First-principles data

In₅GaTe₄Se₂ (space group P3m1), Si_In (site 4 of 5), 1 out of 15 by r²SCAN → substitutional energy 1.42 eV
SrPdAg4 (space group F-43m), La substituting for Sr, 1 in 4 by rVV10 (remark: doubtful: it includes the strain energy of another functional's geometry) → substitutional energy -0.54 eV
Mg₂Ga (space group P6̄2m), Cd_Mg (next to 6 Ga and 6 Mg), 1 out of 24 by r²SCAN → substitutional energy -0.03 eV
A15 Nb3Al (space group Pm-3n), Au substituting for Al, 1 in 8 by PET-OMat-S (machine-learned potential) → substitutional energy 0.16 eV
Ca₂AuAg (space group Fm3̄m), Pb_Au, 1 out of 8 by HSE06 (remark: doubtful) → substitutional energy 0.01 eV
Au2Ag7Sn3 (space group Amm2), Al substituting for Sn (next to 6 Ag and 6 Sn), 1 in 9 by PET-OMat-S (machine-learned potential) → substitutional energy -0.24 eV
MgCu₂Zn₁₀ (space group P1̄), Pt_Cu (site 2 of 2), 1 out of 4 by PBEsol → substitutional energy -1.13 eV
Ta₄Mo₅ (space group I4/mmm), Nb_Ta, 1 out of 12 by LDA (remark: doubtful: it includes the strain energy of another functional's geometry) → substitutional energy 0.09 eV
HgZn₂S₃ (space group R3m), Al_Zn (site 1 of 2), 1 out of 8 by r²SCAN → substitutional energy 0.46 eV
La2InGa (space group P4/mmm), Sn substituting for Ga, 1 in 8 by optPBE-vdW → substitutional energy -0.21 eV
In₆AlPSb₆ (space group P1), Pb_In (site 3 of 3), 1 out of 12 by LDA (remark: doubtful: it includes the strain energy of another functional's geometry) → substitutional energy 0.87 eV
ScNi₂B (space group P3₂12), Ag_Ni, 1 out of 18 by PET-OMat-S (machine-learned potential) → substitutional energy 1.60 eV